Compound, Symmetry, Functional, Result
Sc₃MgN, "Pm-3m, cubic", r2SCAN, rms displacement along one axis at 298 K (Sc) 0.078 Å; rms displacement along one axis at 298 K (Mg) 0.084 Å; rms displacement along one axis at 298 K (N) 0.075 Å
BaGdCuSe₃, "Cmcm, orthorhombic", r2SCAN+rVV10, rms displacement along one axis at 298 K (Ba) 0.110 Å; rms displacement along one axis at 298 K (Gd) 0.089 Å; rms displacement along one axis at 298 K (Cu) 0.122 Å; rms displacement along one axis at 298 K (Se) 0.093 Å